Within r2SCAN meta-GGA, Tb$_3$NS$_3$ in Pnma (600 K) is found to have a median heat-carrier MFP of 9.3 nm, a median heat-carrier speed of 1.9 km s⁻¹ and a median heat-carrier lifetime of 5.1 ps.
Cu3VTe2S2 in Cmm2 (at 300 K) was studied in r2SCAN meta-GGA, where its median heat-carrier MFP equals 110 nm, its median heat-carrier speed equals 1.9 km s⁻¹ and its median heat-carrier lifetime equals 57 ps.
FeTh$_2$S$_5$ in C2/c (300 K) was studied in r2SCAN meta-GGA, where its median heat-carrier MFP equals 31 nm, its median heat-carrier speed equals 2.2 km s⁻¹ and its median heat-carrier lifetime equals 11 ps.
Within r²SCAN+rVV10, Ba$_4$P$_2$S in Fd$\bar{3}$m (300 K) is found to have a median heat-carrier MFP of 25 nm, a median heat-carrier speed of 1.6 km s⁻¹ and a median heat-carrier lifetime of 14 ps.
Ca5Ge2P6 in Pbam (at 300 K) was studied in r2SCAN meta-GGA, where its median heat-carrier MFP equals 20 nm, its median heat-carrier speed equals 2.9 km s⁻¹ and its median heat-carrier lifetime equals 6.8 ps.
CrGeWO$_6$ in P4$_2$nm (600 K) was studied in r²SCAN+U, where its median heat-carrier MFP equals 60 nm, its median heat-carrier speed equals 3.7 km s⁻¹ and its median heat-carrier lifetime equals 14 ps.
Within r²SCAN+U, GaCrO$_3$ in C2/c (600 K) is found to have a median heat-carrier MFP of 78 nm, a median heat-carrier speed of 3.8 km s⁻¹ and a median heat-carrier lifetime of 18 ps.
Within r2SCAN meta-GGA, wurtzite ZnS in P6$_3$mc (300 K) is found to have a median heat-carrier MFP of 390 nm, a median heat-carrier speed of 2.8 km s⁻¹ and a median heat-carrier lifetime of 120 ps.
Mg2CdZn2Te5 in I-4m2 (at 300 K) was studied in r²SCAN+rVV10, where its median heat-carrier MFP equals 83 nm, its median heat-carrier speed equals 1.7 km s⁻¹ and its median heat-carrier lifetime equals 57 ps.
RbGeIO$_6$ in P312 (600 K) was studied in r2SCAN meta-GGA, where its median heat-carrier MFP equals 6.6 nm, its median heat-carrier speed equals 2.6 km s⁻¹ and its median heat-carrier lifetime equals 2.4 ps.
spinel MnIn$_2$O$_4$ (300 K) was studied in r²SCAN+U, where its median heat-carrier MFP equals 210 nm, its median heat-carrier speed equals 2.9 km s⁻¹ and its median heat-carrier lifetime equals 53 ps.
CeHf$_7$O$_{16}$ in P1 (300 K) was studied in r2SCAN meta-GGA, where its median heat-carrier MFP equals 54 nm, its median heat-carrier speed equals 2.9 km s⁻¹ and its median heat-carrier lifetime equals 17 ps.